First-principles data

| crystal | case | functional | remark | lower bound on log₁₀(r_TiN,ox/r_SiO2) for oxidized TiN at 150 °C | upper bound of the log10 uptake-rate ratio of oxidised TiN to SiO2 at 150 °C |
|---|---|---|---|---|---|
| TiN(111), with a full layer of O in the places of the next N, and H on one O in three versus amorphous SiO2 with 4.1 OH per nm² | initial uptake of HfCl4 after the inhibitor acetic acid (100 Pa; a full layer wherever it stays), precursor at 10 Pa | transition-state theory on optB88-vdW//r2SCAN+rVV10 (no better than guessing on published processes) | r2SCAN+rVV10 missed its lab check on sticking probabilities; first steps on ideal surfaces, not a film's selectivity; one patch of a glass that a learned potential made; the limits are for a further step that takes 1 s or no time; the slab has a lower form; this approach missed its lab check on selectivity; uptake on SiO2 may be too low; uptake on oxidised TiN is rough | 0.0 | 2.3 |